| compound | symmetry | theory | result |
|---|---|---|---|
| Zr6Os7Ga16 | Fm-3m | r2SCAN meta-GGA | colour CIELAB (L*) 80; colour CIELAB (a*) -4; colour CIELAB (b*) 12; colour CIELAB (C*) 13 |
| Sr₄PdGa | C2/c | r2SCAN meta-GGA | resistivity times mean free path along worst axis 51.0 ×10⁻¹⁶ Ω m²; spin polarisation of current 7 % |
| Ta4CoZn | P4/mcc | r2SCAN meta-GGA | states at Fermi level with spin-orbit coupling 0.83 per eV per atom; cohesive energy with spin-orbit coupling 6.14 eV/atom |
| BaNi₂Si₂ | P4/nmm | r2SCAN meta-GGA | field gradient Vzz (Ba) -7.55 ×10²¹ V/m²; field gradient's asymmetry (Ba) 0.00; quadrupole coupling size (Ba) 43.1 MHz; highest NQR line (Ba) 21.6 MHz |
| La₃NiGa | C2/m | r2SCAN meta-GGA | bulk modulus 45 GPa |
| LiMg2Rh | Fm-3m | r2SCAN meta-GGA | permittivity at 633 nm (ε1) -13; permittivity at 633 nm (ε2) 14 |
| Fe₁₄CoGa | Cmmm | r2SCAN meta-GGA | electrons per atom (filled shells, Fe 3d) 6.8; band centre from the Fermi level (filled shells, Fe 3d) -2.42 eV; electrons per atom (filled shells, Co 3d) 7.7; band centre from the Fermi level (filled shells, Co 3d) -2.72 eV; electrons per atom (filled shells, Ga 4s) 1.3; band centre from the Fermi level (filled shells, Ga 4s) -7.78 eV |
| parakeldyshite (Na2ZrSi2O7) | P-1 | r2SCAN meta-GGA | mean Bader basin volume (Na) 8.7 Å³; mean Bader basin volume (Zr) 10.0 Å³; mean Bader basin volume (Si) 2.8 Å³; mean Bader basin volume (O) 16.5 Å³ |